| Crystal | Symmetry | System | Theory | Remark | Result |
|---|---|---|---|---|---|
| Ta₂MnFe | Fm3̄m | (110)-oriented surface, 4.3 Å film | PBEsol | - | magnetic moment 0.00 μB/atom |
| Zn₇Al | I4/mmm | (100)-oriented surface, 9.7 Å film | r2SCAN+D3(BJ) | - | surface energy 1.35 J/m2 |
| Zr₂N₂Te | P3̄m1 | point defect Hf_Zr, 1 in 12 | r2SCAN+SOC | - | density of states within about 0.4 eV of the Fermi level 0.105 states/eV per atom |
| V₂Pd₂C | R3̄m | (101̄1)-oriented surface, 7.3 Å film | HSE12s | - | work function 4.36 eV |
| InAl5PAs5 | P3m1 | Sn substituting for In, 1 in 4 | r2SCAN | doubtful: the moment doesn't fit the electron count, so bands are partly filled on this k-mesh | net spin moment of the cell 0.556 μB; largest spin moment on one atom 0.083 μB |
| IrO₂ | Pa3̄ | point defect Cl_O, 1 in 16 | HSE06 | - | substitution energy 2.76 eV |
| ZrAl₂Si | I4/mmm | - | r2SCAN | - | formation energy -0.48 eV/atom |
| Ru₂CoCu | P6̄m2 | (112̄0)-oriented surface, 3.9 Å film | r2SCAN | - | magnetic moment 0.98 μB/atom |
| ScRuIn | - | (101̄0) slab, about 11 Å thick (on the ordered crystal's own axes) | HSE03 | - | work function 4.19 eV |
| ordered AlP₀.₈As₀.₂ | Cm | neutral point defect V_P (site 3 of 4), 50-atom cell | PBEsol | - | net spin moment of the cell 1 μB; largest spin moment on one atom 0.095 μB |
| ScTi7Mo2Al6 | C2 | - | PBEsol | - | formation energy -0.36 eV/atom |
| Ti2C | - | (100) film, about 10 Å thick | HSE06 | - | theoretical band gap 0.00 eV |
| Ca5In | P4/mmm | Ag substituting for In, 1 in 4 | PBEsol | - | substitution energy 0.54 eV |
| triclinic CaSi₂O₅ | - | point defect Fe_Si (site 5 of 5), 1 in 8 | r2SCAN | - | substitution energy 5.88 eV |
| Ir₃InAl₂ | P4/mmm | (110)-oriented surface, 4.2 Å film | MS1 | - | work function 4.94 eV |
| FeRhCu₂ | I4̄m2 | (100)-oriented surface, 3.7 Å film | r2SCAN | doubtful | spin polarisation near the Fermi level -32.63 % |
| Pu₂Ni₂Sn | P4/mbm | (100)-oriented surface, 3.5 Å film | PBEsol | not the ground state | magnetic moment 2.22 μB/atom |
| Sr₂ZnNBi | P2₁/m | - | r2SCAN+D3(BJ)-ATM | - | volume 25.5 Å³/atom |
| kesterite-type Cu₂ZnSnS₄ | - | point defect Co_Sn, 1 in 5 | N12-SX | - | theoretical widest gap near the Fermi level 1.115 eV; theoretical gap between filled and empty levels 0.000 eV; net spin moment of the cell 1 μB; largest spin moment on one atom 2.166 μB |
| BaLa₂O₄ | Cmcm | point defect P_O (next to 2 Ba and 2 La), 12.5% P | HSE06 | doubtful | net spin moment of the cell 0.500 μB; largest spin moment on one atom 0.309 μB |
| Nb₃Al₅ | P4/mmm | point defect Pb_Al (next to 6 Al and 6 Nb), 1 in 20 | HSE06 | - | substitution energy 2.20 eV |
| Mg2CdO3 | C2/c | - | HSE06 | - | theoretical band gap 2.92 eV |
| MgPtNiAl | F-43m | (110) surface, 17.0 Å film | r2SCAN | - | theoretical band gap 0.00 eV |
| Al₅NAs₃Sb | Cm | - | r2SCAN | - | lattice constant a 20.42 Å; lattice constant b 3.884 Å; lattice constant c 5.435 Å |
| Hf₅AlPb₂ | I4/mcm | - | PBEsol | - | theoretical band gap 0.00 eV |
| Hf₆C₃N₂O | C2/m | (100)-oriented surface, 13.7 Å film | LDA | - | work function 2.95 eV |
| LaAg₉Zn₃ | P1̄ | neutral point defect Znᵢ, 26-atom cell | vdW-DF-cx | - | density of states within about 0.4 eV of the Fermi level 0.377 states/eV per atom |
| ScAl₃As₄S₁₆ | I4̄ | - | PET-OMat-S (machine-learned potential) | doubtful: the cell and its end members may not have kept one structure | energy of mixing from ScAsS4 and AlAsS4 in the I-4 structure 3.053 meV/atom |
| La₂CoAlO₆ | R3̄ | (112̄0)-oriented surface, 8.0 Å film | HISS | - | ionization potential 7.55 eV |
| AgAuSn2 | Pnnm | - | r2SCAN | - | density of states within about 0.4 eV of the Fermi level 0.335 states/eV per atom; energy of mixing from AuSn and AgSn in the P63/mmc structure -12.81 meV/atom |
| YIr₄Ge₆ | I4̄2m | (001)-oriented surface, 8.9 Å film | HSE06 | doubtful: it includes the strain energy of another functional's geometry | surface energy 1.35 J/m2 |
| Y2Zr2O7 | C2/m | N substituting for O (4-fold site), 1 in 21 | HSE06 | - | lattice constant a 6.868 Å; lattice constant b 9.577 Å; lattice constant c 5.596 Å; mean distance from the doped site to its 4 nearest neighbours 2.326 Å; change in volume per atom 1.062 % |